formula, case, theory, remark, lower limit of log10 of the uptake rate on Mo(110) over that on H-terminated SiC (250 °C), lower limit of log10 of the uptake rate on Mo(110) over that on H-terminated SiC (400 °C), lower limit of log10 of the uptake rate on Mo(110) over that on H-terminated SiC (550 °C), upper limit of log10 of the uptake rate on Mo(110) over that on H-terminated SiC (250 °C), upper limit of log10 of the uptake rate on Mo(110) over that on H-terminated SiC (400 °C), upper limit of log10 of the uptake rate on Mo(110) over that on H-terminated SiC (550 °C)
"bare Mo(110) versus 4H-SiC(0001), with one H on each top Si atom", "initial uptake of MoO2Cl2 after the inhibitor aniline (100 Pa; a full layer wherever it stays), precursor supplied at 10 Pa", transition-state theory on optB88-vdW//r2SCAN+rVV10 (no better than guessing on published processes), "r2SCAN+rVV10 missed its lab check on sticking probabilities; first steps on ideal surfaces, not a film's selectivity; the limits are for a further step that takes 1 s or no time; this approach missed its lab check on selectivity; uptake on Mo(110) may be too high", 2.3, 1.6, 1.2, 11.8, 10.5, 10.8